Calculated properties

SrAg$_5$ intermetallic (P6/mmm), no grain boundaries, completely diffuse surface scattering, orientation average
functional: r2SCAN + spin-orbit coupling + a Boltzmann size-effect model
remark: not checked against measurements; its bulk resistivity comes from a calculation that missed its lab check
line resistivity at 295 K (5 nm CD, aspect ratio 1): 34.8 uOhm cm
line resistivity at 295 K (10 nm CD, aspect ratio 1): 21.6 uOhm cm
line resistivity at 295 K (20 nm CD, aspect ratio 1): 14.9 uOhm cm
line resistivity at 295 K (50 nm CD, aspect ratio 1): 10.8 uOhm cm

yttrium cobalt boride (YCo$_2$B$_2$) (I4/mmm), no grain boundaries, completely diffuse surface scattering, orientation average
functional: r2SCAN + a Boltzmann size-effect model
remark: not checked against measurements; its bulk resistivity comes from a calculation that missed its lab check
line resistivity at 295 K (5 nm CD, aspect ratio 1): 44.6 uOhm cm
line resistivity at 295 K (10 nm CD, aspect ratio 1): 28.3 uOhm cm
line resistivity at 295 K (20 nm CD, aspect ratio 1): 20.2 uOhm cm
line resistivity at 295 K (50 nm CD, aspect ratio 1): 15.5 uOhm cm

Pd$_2$In$_3$ intermetallic (P-3m1), J ⟂ [-12-10] within the (10-11) surface plane, single crystal, Fuchs-Sondheimer-type diffuse surfaces with p = 0
functional: r2SCAN + a Boltzmann size-effect model
remark: not checked against measurements; its bulk resistivity comes from a calculation that missed its lab check
line resistivity at 295 K (5 nm CD, aspect ratio 1): 49.6 uOhm cm
line resistivity at 295 K (10 nm CD, aspect ratio 1): 29.7 uOhm cm
line resistivity at 295 K (20 nm CD, aspect ratio 1): 19.6 uOhm cm

S-phase Al$_2$CuMg, J ⟂ [1-10] within the (111) surface plane, single crystal, Fuchs-Sondheimer-type diffuse surfaces with p = 0
functional: r2SCAN + a Boltzmann size-effect model
remark: not checked against measurements; its bulk resistivity comes from a calculation that missed its lab check
line resistivity at 295 K (5 nm CD, aspect ratio 1): 27.1 uOhm cm
line resistivity at 295 K (10 nm CD, aspect ratio 1): 16.2 uOhm cm
line resistivity at 295 K (20 nm CD, aspect ratio 1): 10.7 uOhm cm

vanadium boride (V$_3$B$_2$) (P4/mbm), (100)-oriented single crystal, current direction [001], completely diffuse boundary scattering at the surfaces
functional: r2SCAN + a Boltzmann size-effect model
remark: not checked against measurements; its bulk resistivity comes from a calculation that missed its lab check
line resistivity at 295 K (5 nm CD, aspect ratio 1): 27.0 uOhm cm
line resistivity at 295 K (10 nm CD, aspect ratio 1): 17.1 uOhm cm
line resistivity at 295 K (20 nm CD, aspect ratio 1): 11.9 uOhm cm

Ni2ZnGe (Fm-3m), averaged over orientations, single crystal with fully diffuse surfaces
functional: RPBE + a Boltzmann size-effect model
remark: not checked against measurements; its bulk resistivity comes from a calculation that missed its lab check
line resistivity at 295 K (5 nm CD, aspect ratio 1): 46.4 uOhm cm
line resistivity at 295 K (10 nm CD, aspect ratio 1): 38.5 uOhm cm
line resistivity at 295 K (20 nm CD, aspect ratio 1): 34.7 uOhm cm
line resistivity at 295 K (50 nm CD, aspect ratio 1): 32.5 uOhm cm

elemental silver, (001)-oriented single crystal, current direction [110], completely diffuse boundary scattering at the surfaces
functional: r2SCAN + a Boltzmann size-effect model
remark: not checked against measurements
line resistivity at 295 K (5 nm CD, aspect ratio 1): 13.8 uOhm cm
line resistivity at 295 K (10 nm CD, aspect ratio 1): 8.17 uOhm cm
line resistivity at 295 K (20 nm CD, aspect ratio 1): 5.17 uOhm cm

LiPd$_2$Sn intermetallic (Fm-3m), no grain boundaries, completely diffuse surface scattering, orientation average
functional: r2SCAN + a Boltzmann size-effect model
remark: not checked against measurements; its bulk resistivity comes from a calculation that missed its lab check; the phonons aren't converged; the lattice has imaginary phonons at 295 K in one or more functionals
line resistivity at 295 K (5 nm CD, aspect ratio 1): 26.1 uOhm cm
line resistivity at 295 K (10 nm CD, aspect ratio 1): 17.7 uOhm cm
line resistivity at 295 K (20 nm CD, aspect ratio 1): 13.4 uOhm cm
line resistivity at 295 K (50 nm CD, aspect ratio 1): 10.7 uOhm cm